Computed values

We ran binary-encounter-Bethe (BEB) theory on Hartree-Fock orbitals with an ωB97M-V threshold on gaseous SbH2(tBu) (name: (tert-butyl)dihydridoantimony) (remark: not checked against measurements) and found that its total EI cross section (10 eV) is 0.367 Å², its total EI cross section (12 eV) is 1.07 Å², its total EI cross section (15 eV) is 2.80 Å², its total EI cross section (20 eV) is 6.48 Å², its total EI cross section (30 eV) is 11.7 Å² and its total EI cross section (50 eV) is 15.5 Å². We ran binary-encounter-Bethe (BEB) theory on Hartree-Fock orbitals with an ωB97M-V threshold on gaseous In(OMe)2 (name: dimethoxoindium) (remark: not checked against measurements) and found that its total EI cross section (10 eV) is 0.178 Å², its total EI cross section (12 eV) is 0.530 Å², its total EI cross section (15 eV) is 1.62 Å², its total EI cross section (20 eV) is 3.99 Å², its total EI cross section (30 eV) is 7.70 Å² and its total EI cross section (50 eV) is 11.3 Å². We ran binary-encounter-Bethe (BEB) theory on Hartree-Fock orbitals with an ωB97M-V threshold on gaseous SiCl3(NEtMe) (name: trichloro(ethylmethylamino)silane) (remark: not checked against measurements) and found that its total EI cross section (10 eV) is 0.135 Å², its total EI cross section (12 eV) is 0.425 Å², its total EI cross section (15 eV) is 1.95 Å², its total EI cross section (20 eV) is 6.70 Å², its total EI cross section (30 eV) is 13.8 Å² and its total EI cross section (50 eV) is 19.8 Å². We ran binary-encounter-Bethe (BEB) theory on Hartree-Fock orbitals with an ωB97M-V threshold on gaseous SiMe(OH) (name: hydroxo(methyl)silicon) (remark: not checked against measurements) and found that its total EI cross section (10 eV) is 0.370 Å², its total EI cross section (12 eV) is 0.860 Å², its total EI cross section (15 eV) is 1.57 Å², its total EI cross section (20 eV) is 3.35 Å², its total EI cross section (30 eV) is 5.84 Å² and its total EI cross section (50 eV) is 7.75 Å².